{"formula": "delafossite CoPdO2", "sg": "R-3m", "xc": "r²SCAN+U", "enthalpy of formation [eV atom⁻¹]": -1.0}
{"formula": "Na₁₃Nb₄O₁₇", "sg": "P1̄", "xc": "DFT (r2SCAN)", "enthalpy of formation [eV atom⁻¹]": -2.3}
{"formula": "NiGeSi₂P₄", "sg": "I4̄", "xc": "hybrid DFT (HSE06)", "enthalpy of formation [eV atom⁻¹]": -0.3}
{"formula": "Ba₂Pd₆Si", "sg": "R3̄m", "xc": "DFT (r2SCAN)", "enthalpy of formation [eV atom⁻¹]": -0.6}